DFT results

tetragonal Y₂PdAg [P4/mmm, no. 123] was studied in PET-OMAD-S (machine-learned potential), where its elastic constant C44 equals 32.98 GPa, its ν_VRH equals 0.336, its polycrystalline longitudinal elastic wave velocity vl equals 3.989 km/s, its S-wave velocity of the polycrystalline material equals 1.981 km/s and its Debye temperature from elastic wave velocities equals 236.8 K.
hexagonal Sc₂Ge [P6₃/mmc, no. 194] was studied in SevenNet-l3i5 (machine-learned potential), where its elastic constant C44 equals 21.65 GPa, its ν_VRH equals 0.434, its polycrystalline longitudinal elastic wave velocity vl equals 4.401 km/s, its S-wave velocity of the polycrystalline material equals 1.498 km/s and its Debye temperature from elastic wave velocities equals 188.1 K.
CuIn2AsS2 [I-4m2] was studied in PET-OMAD-S (machine-learned potential), where its elastic constant C44 equals 30.03 GPa, its ν_VRH equals 0.340, its polycrystalline longitudinal elastic wave velocity vl equals 4.286 km/s, its S-wave velocity of the polycrystalline material equals 2.110 km/s and its Debye temperature from elastic wave velocities equals 247.7 K.
KCO3 [R-3c] was studied in PBEsol, where its elastic constant C44 equals 7.59 GPa, its ν_VRH equals 0.353, its polycrystalline longitudinal elastic wave velocity vl equals 3.614 km/s, its S-wave velocity of the polycrystalline material equals 1.721 km/s and its Debye temperature from elastic wave velocities equals 221.6 K.
Within PET-OMat-S (machine-learned potential), Sc2ZrTiCu8 [I4/mmm] is found to have an elastic constant C44 of 56.97 GPa, a ν_VRH of 0.332, a polycrystalline longitudinal elastic wave velocity vl of 4.988 km/s, a S-wave velocity of the polycrystalline material of 2.504 km/s and a Debye temperature from elastic wave velocities of 340.4 K.
Within MACE-MPA-0 (machine-learned potential), tetragonal ordered Sr₀.₅Ca₀.₅O [I4₁/amd, no. 141] is found to have an elastic constant C44 of 64.02 GPa, a ν_VRH of 0.221, a polycrystalline longitudinal elastic wave velocity vl of 6.513 km/s, a S-wave velocity of the polycrystalline material of 3.900 km/s and a Debye temperature from elastic wave velocities of 511.3 K.
Within PET-OMat-S (machine-learned potential), tetragonal V₂Fe₃Al [P4/mmm, no. 123] is found to have an elastic constant C44 of 98.54 GPa, a ν_VRH of 0.287, a polycrystalline longitudinal elastic wave velocity vl of 6.653 km/s, a S-wave velocity of the polycrystalline material of 3.635 km/s and a Debye temperature from elastic wave velocities of 530.5 K.
Within EAM (force field), tetragonal Ti₃Mo₂Pt [P4/mmm, no. 123] is found to have an elastic constant C44 of 94.32 GPa, a ν_VRH of 0.326, a polycrystalline longitudinal elastic wave velocity vl of 5.440 km/s, a S-wave velocity of the polycrystalline material of 2.762 km/s and a Debye temperature from elastic wave velocities of 362.6 K.
Sc2InSe [R-3m] was studied in PET-MAD-S 1.6 (machine-learned potential), where its elastic constant C44 equals 54.55 GPa, its ν_VRH equals 0.279, its polycrystalline longitudinal elastic wave velocity vl equals 4.862 km/s, its S-wave velocity of the polycrystalline material equals 2.693 km/s and its Debye temperature from elastic wave velocities equals 316.6 K.
Within HSE06, tetragonal La₂NiGaC [P4/mmm, no. 123] is found to have an elastic constant C44 of 34.48 GPa, a ν_VRH of 0.308, a polycrystalline longitudinal elastic wave velocity vl of 4.552 km/s, a S-wave velocity of the polycrystalline material of 2.396 km/s and a Debye temperature from elastic wave velocities of 287.7 K.
Within LDA, cubic Sr₂TiGeO₆ [Fm3̄m, no. 225] is found to have an elastic constant C44 of 132.1 GPa, a ν_VRH of 0.242, a polycrystalline longitudinal elastic wave velocity vl of 8.052 km/s, a S-wave velocity of the polycrystalline material of 4.699 km/s and a Debye temperature from elastic wave velocities of 693.6 K.
Within PBEsol, rhombohedral ordered InP₀.₁₂₅As₀.₆₂₅Sb₀.₂₅ [R3m, no. 160] is found to have an elastic constant C44 of 21.64 GPa, a ν_VRH of 0.302, a Vickers hardness (empirical model) of 3.601 GPa, a polycrystalline longitudinal elastic wave velocity vl of 3.900 km/s, a S-wave velocity of the polycrystalline material of 2.076 km/s and a Debye temperature from elastic wave velocities of 223.7 K.
Within HSE06, MgGd3O [Pm-3m] (remark: not the ground state) is found to have an elastic constant C44 of 44.97 GPa, a largest atomic spin magnetic moment of 7.122 μB, a ν_VRH of 0.255, a polycrystalline longitudinal elastic wave velocity vl of 4.015 km/s, a S-wave velocity of the polycrystalline material of 2.303 km/s and a Debye temperature from elastic wave velocities of 265.6 K.
Within PET-MAD-S 1.6 (machine-learned potential), rhombohedral In₂Ga₃Al₂Sb₇ [R3m, no. 160] is found to have an elastic constant C44 of 21.44 GPa, a ν_VRH of 0.275, a Vickers hardness (empirical model) of 3.739 GPa, a polycrystalline longitudinal elastic wave velocity vl of 3.925 km/s, a S-wave velocity of the polycrystalline material of 2.186 km/s and a Debye temperature from elastic wave velocities of 231.2 K.
Within PBEsol, rhombohedral ordered In₀.₃₇₅Ga₀.₃₇₅Al₀.₂₅As [R3m, no. 160] is found to have an elastic constant C44 of 29.77 GPa, a ν_VRH of 0.274, a Vickers hardness (empirical model) of 5.095 GPa, a polycrystalline longitudinal elastic wave velocity vl of 4.622 km/s, a S-wave velocity of the polycrystalline material of 2.581 km/s and a Debye temperature from elastic wave velocities of 293.6 K.
trigonal IrCu₄Al₃ [P3m1, no. 156] was studied in MACE-MPA-0 (machine-learned potential), where its elastic constant C44 equals 42.43 GPa, its ν_VRH equals 0.337, its polycrystalline longitudinal elastic wave velocity vl equals 4.870 km/s, its S-wave velocity of the polycrystalline material equals 2.416 km/s and its Debye temperature from elastic wave velocities equals 337.8 K.
Within PBEsol, NbTe4 [P4/mcc] is found to have an elastic constant C44 of 11.76 GPa, a ν_VRH of 0.272, a polycrystalline longitudinal elastic wave velocity vl of 3.106 km/s, a S-wave velocity of the polycrystalline material of 1.739 km/s and a Debye temperature from elastic wave velocities of 188.4 K.
CsAgCdTe2 [I-4m2] was studied in PET-OMat-S+D3(BJ) (machine-learned potential), where its elastic constant C44 equals 4.97 GPa, its ν_VRH equals 0.349, its polycrystalline longitudinal elastic wave velocity vl equals 2.358 km/s, its S-wave velocity of the polycrystalline material equals 1.134 km/s and its Debye temperature from elastic wave velocities equals 118.5 K.
LiBiTi2O6 [P4mm] was studied in LDA+U (remark: doubtful: it relaxed to a cell whose proportions differ from the given one's by over 8%), where its elastic constant C44 equals -29.62 GPa.
tetragonal Lu₂VAsO₈ [I4̄m2, no. 119] was studied in LDA+U, where its elastic constant C44 equals 60.74 GPa, its max. Γ phonon freq. (computed cell) equals 922.8 cm^-1, its ν_VRH equals 0.326, its polycrystalline longitudinal elastic wave velocity vl equals 6.003 km/s, its S-wave velocity of the polycrystalline material equals 3.051 km/s and its Debye temperature from elastic wave velocities equals 442.2 K.
Within MACE-MPA-0+D3(BJ) (machine-learned potential), trigonal CsPdO₆Cl [P312, no. 149] is found to have an elastic constant C44 of 6.06 GPa, a ν_VRH of 0.370, a polycrystalline longitudinal elastic wave velocity vl of 3.965 km/s, a S-wave velocity of the polycrystalline material of 1.803 km/s and a Debye temperature from elastic wave velocities of 239.9 K.
tetragonal Ca₂RhLiN [P4/mmm, no. 123] was studied in PET-OMat-S (machine-learned potential), where its elastic constant C44 equals 27.18 GPa, its ν_VRH equals 0.253, its polycrystalline longitudinal elastic wave velocity vl equals 5.634 km/s, its S-wave velocity of the polycrystalline material equals 3.239 km/s and its Debye temperature from elastic wave velocities equals 397.1 K.
tetragonal LaCuZnGa₂ [I4̄m2, no. 119] was studied in MACE-MPA-0 (machine-learned potential), where its elastic constant C44 equals 41.76 GPa, its ν_VRH equals 0.275, its polycrystalline longitudinal elastic wave velocity vl equals 4.138 km/s, its S-wave velocity of the polycrystalline material equals 2.304 km/s and its Debye temperature from elastic wave velocities equals 284.2 K.
trigonal ordered Hg₀.₅Zn₀.₅S [P3m1, no. 156] was studied in PET-OMAD-S (machine-learned potential), where its elastic constant C44 equals 19.94 GPa, its ν_VRH equals 0.347, its polycrystalline longitudinal elastic wave velocity vl equals 3.897 km/s, its S-wave velocity of the polycrystalline material equals 1.885 km/s and its Debye temperature from elastic wave velocities equals 224.7 K.